First-principles data

1. TaCu (No. 129), (101)-oriented surface, film thickness 10.4 Å: PBEsol work function 4.65 eV
2. Ru₂Co₃, thin film exposing the (100) face, film thickness ~11 Å, {211}-oriented with respect to the parent cubic axes, Cu in place of the outermost Ru: PBEsol (remark: doubtful) work function 4.78 eV
3. WPd₄ (No. 166), (101̄1)-oriented surface, film thickness 7.1 Å: HSE06 work function 4.83 eV
4. Cu₂HgSiSe₂Te₂ (No. 42), (110)-oriented surface, film thickness 8.9 Å: r2SCAN work function 5.37 eV
5. La₃AuZn₂, thin film exposing the (110) face, ca. 8 Å thick, outermost gold exchanged for copper: r2SCAN work function 3.02 eV
6. FeGa₂Al₆ (No. 189), (101̄0)-oriented surface, film thickness 18.2 Å: MS-B86bl work function 4.08 eV
7. BaAuIn₂Ge (No. 107), (100)-oriented surface, film thickness 4.7 Å: LDA work function 3.88 eV
8. WSeTe, Ga on the W site (Ga_W) in a sheet, with 25% gallium: HSE06 (remark: doubtful) work function 5.36 eV